DFT results

We ran r²SCAN on V_Mg^{0} in BaMgGe (P4/nmm) (Mg-rich conditions) and found that its unrelaxed formation energy is 2.23 eV.

We ran r²SCAN on V_Ni^{0} in Cr2NiB2 (Immm) (Ni-rich conditions) and found that its unrelaxed formation energy is 2.22 eV and its change of net moment is 0.0 μB.

We ran r²SCAN on V_Ag^{0} in AgTaS3 (Cmcm) (Ag-rich conditions) and found that its unrelaxed formation energy is 0.68 eV and its change of net moment is 0.0 μB.

We ran r2SCAN+rVV10 on a neutral Mo vacancy in 2H-MoS2 (P63/mmc) (Mo-rich) and found that its unrelaxed formation energy is 7.58 eV and its change of net moment is 0.0 μB.